C14H6AgN7O3 (Cm) by r²SCAN+rVV10 → mean Bader atomic volume of silver 20.8 Å^3, mean Bader atomic volume of carbon 9.8 Å^3, mean Bader atomic volume of oxygen 15.9 Å^3, mean Bader atomic volume of nitrogen 17.4 Å^3, mean Bader atomic volume of hydrogen 5.4 Å^3
Ac2NpO6 (Pnnm) by r²SCAN → volume magnetization μ0M 0.064 T
BaAg2TiO4 (I222) by r²SCAN → effective electron mass in the a direction 0.60 m_e, me* along b 0.72 m_e, electron m* (∥ c) 0.89 m_e
DyCuS2 (Pnma) by GW (G0W0 from r²SCAN) → VBM quasiparticle weight Z 0.72, Z factor at the conduction band edge 0.78
Sc2NiIn2Sn4 (Cmmm) by r²SCAN → shortest Ni–In distance 2.66 Å, shortest Ni–Sn distance 2.66 Å, shortest Sn–Sn bond length 2.98 Å, shortest Sc–Sn distance 3.04 Å
La4O4S3 (Amm2) by HSE06 → calculated minimum direct energy gap 3.39 eV, calculated electronic band gap Eg with SOC included 3.39 eV
Mg12In3Sn (P4/mmm) by r²SCAN → electronic density of states N(EF) with SO coupling 0.38 per eV per atom
ordered AmZr0.5Ti0.5O3 (I4/m) by r²SCAN+U → spin polarization of the current 100 %
Zn4Ta2O9 (P-3c1) by r²SCAN → shear modulus G 57.1 GPa, Young's modulus 155 GPa, Poisson's ratio (μ) 0.35, D_calc 7.77 g/cm^3, bulk modulus (K) 177 GPa, universal elastic anisotropy index 0.88
Y2TiPd9 (P4/mmm) by r²SCAN → partial DOS of Y 4d states at EF per eV and Y atom 0.34, partial DOS of Ti 3d states at EF per eV and Ti atom 0.82, partial DOS of Pd 4d states at EF per eV and Pd atom 0.11
Sc3Pd12Ga (P4/mmm) by r²SCAN → imaginary part of the interband dielectric function at 0.5 eV 59, imaginary part of the interband dielectric function at 0.75 eV 31, imaginary part of the interband dielectric function at 1 eV 16, imaginary part of the interband dielectric function at 1.25 eV 14, imaginary part of the interband dielectric function at 1.5 eV 17, imaginary part of the interband dielectric function at 2 eV 27
MoNi4Ru (C2/m) by r²SCAN → volume magnetization μ0M 0.14 T, spin polarisation at the Fermi level 33 %
AgAu4Ga (Imma) by r²SCAN → color coordinate L* 90, CIE 1976 a* coordinate -1, CIELAB yellow-blue coordinate b* 16, CIELAB chroma 16
Fr2Rb2CuO2 (C2/m) by r²SCAN+rVV10 → average QTAIM charge of Fr 0.43 e, average QTAIM charge of Rb 0.73 e, average QTAIM charge of Cu 0.34 e, average QTAIM charge of O -1.34 e
Ti4Mn3Cu (P4/mmm) by r²SCAN → small-sphere absorption in water over the 400–700 nm range 11 μm²/μm³, small-sphere absorption in water over the 700–1350 nm range 4.9 μm²/μm³
RuAsO4 (I41md) by HSE06 → calculated minimum direct energy gap 1.41 eV